First-principles data

tetragonal intermetallic Pd7Zn (I4/mmm) by r2SCAN meta-GGA => colour CIELAB (L*) 85, colour CIELAB (a*) 1, colour CIELAB (b*) 3, colour CIELAB (C*) 3
orthorhombic Ni8AlP2 (nickel aluminum phosphide) (Immm) by r2SCAN meta-GGA => colour CIELAB (L*) 80, colour CIELAB (a*) 1, colour CIELAB (b*) 9, colour CIELAB (C*) 9
rhombohedral intermetallic ThNi2Zn (R-3m) by r2SCAN meta-GGA => colour CIELAB (L*) 82, colour CIELAB (a*) -2, colour CIELAB (b*) 6, colour CIELAB (C*) 6
orthorhombic intermetallic Y4Pd3Ga (Pmm2) by r2SCAN meta-GGA => colour CIELAB (L*) 78, colour CIELAB (a*) -3, colour CIELAB (b*) 9, colour CIELAB (C*) 10
monoclinic intermetallic Zr2Ni (C2/m) by r2SCAN meta-GGA => colour CIELAB (L*) 81, colour CIELAB (a*) -2, colour CIELAB (b*) 3, colour CIELAB (C*) 4
hexagonal RbMo3Te3 (rubidium molybdenum telluride) (P63/m) by r2SCAN+rVV10 => colour CIELAB (L*) 69, colour CIELAB (a*) 0.00, colour CIELAB (b*) -3, colour CIELAB (C*) 3
Ca6GaSn2 (P-62m) by r2SCAN meta-GGA => colour CIELAB (L*) 81, colour CIELAB (a*) -6, colour CIELAB (b*) 19, colour CIELAB (C*) 20
cubic Ba2InIrO6 (barium indium iridium oxide) (Fm-3m) by r2SCAN meta-GGA => colour CIELAB (L*) 52, colour CIELAB (a*) 4, colour CIELAB (b*) 0.00, colour CIELAB (C*) 4
cubic LiCu2Si (lithium copper silicide) (Fm-3m) by r2SCAN meta-GGA => colour CIELAB (L*) 56, colour CIELAB (a*) 40, colour CIELAB (b*) -21, colour CIELAB (C*) 45
tetragonal intermetallic Sr2Mg4Ga3Al (P-4m2) by r2SCAN meta-GGA => colour CIELAB (L*) 78, colour CIELAB (a*) 2, colour CIELAB (b*) 1, colour CIELAB (C*) 3
Pd7InBi2Te2 (I4/mmm) by r2SCAN meta-GGA => colour CIELAB (L*) 84, colour CIELAB (a*) 0.00, colour CIELAB (b*) 6, colour CIELAB (C*) 6
IrPt5 (C2/m) by r2SCAN meta-GGA => colour CIELAB (L*) 90, colour CIELAB (a*) 0.00, colour CIELAB (b*) 3, colour CIELAB (C*) 3
tetragonal intermetallic Nb2MoGa2 (P4/mbm) by r2SCAN meta-GGA => colour CIELAB (L*) 77, colour CIELAB (a*) 2, colour CIELAB (b*) 0.00, colour CIELAB (C*) 2
Sr2Pt5Zn5 (Pmmm) by r2SCAN meta-GGA => colour CIELAB (L*) 81, colour CIELAB (a*) 0.00, colour CIELAB (b*) 8, colour CIELAB (C*) 8
cubic V3Al2N (vanadium aluminum nitride) (P4132) by r2SCAN meta-GGA => colour CIELAB (L*) 75, colour CIELAB (a*) 1, colour CIELAB (b*) -1, colour CIELAB (C*) 1
tetragonal intermetallic MoRh2Cu (I4/mmm) by r2SCAN meta-GGA => colour CIELAB (L*) 82, colour CIELAB (a*) 1, colour CIELAB (b*) -4, colour CIELAB (C*) 4